DFT results

Q: What does HSE06@PBE give for SnSe$_2$ (stannic selenide) in Fd-3m, No. 227?
A: The computed smallest direct gap is 1.167 eV.
In experiments on SnSe2 (CdI2 type, P-3m1), the smallest direct gap is 1.62 eV (single crystal, 300 K, forbidden direct transitions, optical absorption edge).

Task: estimate the DFT-HSE06 result for In6PAs5 in Cm.
Answer: computed smallest direct gap 0.511 eV